Simulation summary

Task: estimate the DFT (PBEsol) result for zircon-type ZrSiO4 (-0.75% axial strain in the [001] direction) (remark: doubtful).
Answer: me* 2.76 m_e

Q: What does DFT (PBEsol) give for rhombohedral Ti2VTa2C5 (space group R-3m) ((0001) plane strained biaxially by -1.5%) (remark: doubtful: the k-mesh, or the interpolation on it, may be too coarse)?
A: The DOS near EF (about ±0.2 eV) is 0.319 states/eV per atom.

Q: What does GW (G0W0@PBE) give for tetragonal perovskite PTO (+1.2% axial strain in the [001] direction)?
A: The computed Eg (direct) is 4.500 eV.

Q: What does rigid-ion Morse (force field) give for orthorhombic ordered Sn0.25Si0.75O2 (space group Cmmm) (Cmm2 atomic arrangement)?
A: The V/N is 9 Å³/atom.

Q: What does SCAN give for tetragonal PtCoAl2 (space group P4/mmm)?
A: The DOS near EF (about ±0.2 eV) is 0.296 states/eV per atom, the Fermi velocity averaged over the Fermi surface is 7.571 10⁵ m/s, the spin polarization ratio near the Fermi energy is 18.45 % and the highest spin magnetic moment among all atomic sites is 0.975 Bohr magnetons.

Q: What does WC give for hexagonal Ba2Cu2CS (space group P-6m2)?
A: The computed bandgap is 0.0 eV.

Task: estimate the DFT (PBE) result for cubic AuCdSb (space group F-43m) (-1.2% axial strain in the [001] direction).
Answer: DOS near EF (about ±0.2 eV) 0.304 states/eV per atom, Fermi velocity averaged over the Fermi surface 8.862 10⁵ m/s, total energy per atom referenced to zero strain 0.360 meV/atom and σ (uniaxial, tension positive) -0.398 GPa

Q: What does DFT (PBE) give for cubic CsO4Cl (space group F-43m) (+0.5% axial strain in the [110] direction)?
A: The crystal density is 2.916 g/cm^3, the average nearest-neighbor distance ⟨dNN⟩ is 1.790 angstrom, the shortest center-to-vertex distance in the Cl coordination polyhedron is 1.466 angstrom and the maximum first-shell bond length around chlorine is 1.467 angstrom.
In the lab, unstrained CsO4Cl (Pnma) shows a density of 3.327 g/cm³ (298 K).

Q: What does PBE+U give for monoclinic Zn2Cr3FeO8 (space group C2/m)?
A: The highest spin magnetic moment among all atomic sites is 4.290 Bohr magnetons.

Q: What does GFN1-xTB (tight binding) give for trigonal WMo2S4Se2 (space group P3m1) (+2.25% axial strain in the [1-100] direction) (remark: doubtful: it relaxed to a cell whose proportions differ from the given one's by over 8%)?
A: The me* is 0.82 m_e.

Q: What does GFN1-xTB (tight binding) give for rhombohedral ordered InP0.25As0.75 (space group R3m)?
A: The arithmetic mean of the Voigt and Reuss shear moduli is 15.69 GPa, the VRH Young's modulus is 43.05 GPa, the c11 is 80.75 GPa, the c12 is 45.68 GPa, the c13 is 40.90 GPa and the c33 is 86.87 GPa.

Task: estimate the DFT (PBEsol) result for a freestanding sheet of ordered Ta0.5Nb0.5TeSe.
Answer: heat of formation -0.6 eV per atom